Simulation summary

Calculations on Li2BaP2 (space group I4/mmm, No. 139) with vdW-DF3-opt2 yield a volume of 19.7 Å³/atom.
Calculations on InGaAl4N4P2 (space group Cm, No. 8) with DFT (PBEsol) yield an enthalpy of formation of -0.53 eV/atom.